Calculated properties

We ran PET-OMat-S (machine-learned potential) on a neutral N vacancy in Ta5MoN6 [P-6] (36-atom cell, from the pure elements) and found that its defect formation energy is 2.4 eV.
We ran DFT-HSE06 on a neutral Cd-on-Sn antisite (site 2 of 2) in CdSnSe2 [P-1] (24-atom cell, from the pure elements) (remark: doubtful: it includes the strain energy of another functional's geometry) and found that its defect formation energy is -0.4 eV.
We ran DFT-r2SCAN on the point defect V_{N}^× (3-fold site) in Hf3N2O3 [Cmc21, no. 36] (32-site supercell, all Δμ = 0 relative to the elemental phases) and found that its defect formation energy is 5.0 eV.
When the point defect Ag_{i}^× in Ag5InF8 [C2/m, no. 12] (28-site supercell, all Δμ = 0 relative to the elemental phases) is calculated with r²SCAN+rVV10+SOC (remark: doubtful: it includes the strain energy of another functional's geometry), the defect formation energy is 0.0 eV.
We ran OFR2 on the point defect V_{Mg}^× (site 3 of 4) in Mg3Y2 [P4/mmm, no. 123] (supercell of 40 atoms, under yttrium-rich conditions) (remark: doubtful: it includes the strain energy of another functional's geometry) and found that its defect formation energy is 1.2 eV.
When a neutral Cu interstitial in Rb2As3 [Fmmm] (30-atom cell, Rb-rich) is calculated with TM (remark: doubtful: it includes the strain energy of another functional's geometry), the defect formation energy is 1.6 eV.
We ran vdW-DF3-opt1 on the point defect Pb_{i}^× in PbSn3S4 [Pm, no. 6] (32-site supercell, all Δμ = 0 relative to the elemental phases) (remark: doubtful: it includes the strain energy of another functional's geometry) and found that its defect formation energy is 2.8 eV.
We ran MACE-MPA-0 (machine-learned potential) on the point defect V_{W}^× in HfNb2WN4 [P-6m2, no. 187] (32-site supercell, all Δμ = 0 relative to the elemental phases) and found that its defect formation energy is -2.1 eV.